We ran r2SCAN+rVV10 on the (010) surface of C10H18MnN2O8 (P21/c) (ending in 2 H (out of 3 H) over CH (out of CH2O), H, HN, CH, HO (out of CH2O), CO, H (out of 3 H) and CO2) and found that its moment within spheres of topmost atoms (Mn) is 4.22 μB.

We ran r2SCAN on a (100) slab of monoclinic Y3Co2Ge4 (C2/m) (terminated by a half-occupied layer of Y over Ge) and found that its moment within spheres of topmost atoms (Co) is 1.02 μB.

We ran r2SCAN on a (110) slab of orthorhombic NaNpO2(CO3) (Pmn2_1) (terminated by Na over O) and found that its moment within spheres of topmost atoms (Np) is 1.52 μB.

We ran r2SCAN+U+rVV10 on a (10-1) slab of monoclinic CsWCl6 (C2/c) (terminated by Cl over Cl and Cl) and found that its moment within spheres of topmost atoms (W) is 0.63 μB.

We ran r2SCAN on the (010) surface of Ag2Cu2TeO6 (C2/m) (ending in AgCuO2 over TeO2) and found that its moment within spheres of topmost atoms (Cu) is 0.51 μB.

We ran r2SCAN on a (11-2) slab of triclinic Co13Ir2 (P-1) (terminated by Co13Ir2 over Co13Ir2) and found that its moment within spheres of topmost atoms (Co) is 2.05 μB and its moment within spheres of topmost atoms (Ir) is 0.74 μB.

We ran r2SCAN on a (10-11) slab of Laves phase U2Fe3Ge (terminated by a half-occupied layer of Ge over UFe) and found that its moment within spheres of topmost atoms (U) is 2.68 μB.

When a (021) slab of orthorhombic BaFe2(P2O7)F2 (Pmmn) (terminated by O (out of OF) over 2 O, F (out of OF) and P) is calculated with r2SCAN+U, the moment within spheres of topmost atoms (Fe) is 3.42 μB.

We ran r2SCAN on a (10-1) slab of monoclinic TlFe2S3 (P2_1/m) (terminated by Tl over S) and found that its moment within spheres of topmost atoms (Fe) is 3.07 μB.

When the (001) surface of PuSb2 (Cmce) (ending in Sb over Pu) is calculated with r2SCAN+rVV10, the moment within spheres of topmost atoms (Pu) is 4.92 μB.

We ran r2SCAN+U on a (121) slab of orthorhombic YCrO3 (Pnma) (terminated by O over 3 O) and found that its moment within spheres of topmost atoms (Cr) is 2.28 μB.

When a (010) slab of orthorhombic CrAsO4 (Pnma) (terminated by a half-occupied layer of Cr over O) is calculated with r2SCAN+U, the moment within spheres of topmost atoms (Cr) is 2.34 μB.

We ran r2SCAN on a (100) slab of cubic Laves phase HfFe2 (terminated by a half-occupied layer of Hf over 2 Fe) and found that its moment within spheres of topmost atoms (Hf) is 0.56 μB and its moment within spheres of topmost atoms (Fe) is 2.79 μB.

We ran r2SCAN on the (100) surface of LaFeSi2 (Cmcm) (ending in LaFeSi2 over LaFeSi2) and found that its moment within spheres of topmost atoms (Fe) is 2.43 μB.

When a (0001) slab of rhombohedral In6IrO12 (R-3) (terminated by 3 O over 3 O and 3 In) is calculated with r2SCAN, the moment within spheres of topmost atoms (Ir) is 1.02 μB.

We ran r2SCAN on a (100) slab of monoclinic Cu2WO5 (C2/m) (terminated by 2 O over Cu) and found that its moment within spheres of topmost atoms (Cu) is 0.59 μB.

We ran r2SCAN on a (0001) slab of trigonal AgIrSbO6 (P-31c) (terminated by a half-occupied layer of Ag over 3 O) and found that its moment within spheres of topmost atoms (Ir) is 0.88 μB.

When a (001) slab of orthorhombic GdScS3 (Pnma) (terminated by 2 S over S) is calculated with r2SCAN, the moment within spheres of topmost atoms (Gd) is 6.96 μB.

When the (100) surface of alpha-MnSe (Fm-3m) (ending in MnSe over MnSe) is calculated with r2SCAN, the moment within spheres of topmost atoms (Mn) is 4.33 μB.

When the (111) surface of Co3Ga (Fm-3m) (ending in half a plane of Ga over Co) is calculated with r2SCAN, the moment within spheres of topmost atoms (Co) is 1.82 μB.

We ran r2SCAN on a (001) slab of tetragonal Cu2MnGaS4 (I-42m) (terminated by a half-occupied layer of Cu over 2 S) and found that its moment within spheres of topmost atoms (Mn) is 3.95 μB.

When the (100) surface of FeIn3Ti2O10 (P21) (ending in O over O and 2 O) is calculated with r2SCAN+U, the moment within spheres of topmost atoms (Fe) is 3.87 μB.

When the (11-20) surface of Ba3Ru2O9 (R-3c) (ending in Ba3O2 over O) is calculated with r2SCAN, the moment within spheres of topmost atoms (Ru) is 0.87 μB.

We ran r2SCAN on a (21-34) slab of rhombohedral Tm6ReO12 (R-3) (terminated by Tm6ReO12 over Tm6ReO12) (remark: 4f moments left out) and found that its moment within spheres of topmost atoms (Re) is 0.34 μB.